Calculated properties

According to HISS, Au4GeBi2S (I4/mmm) has a calculated Eg of 0.00 eV.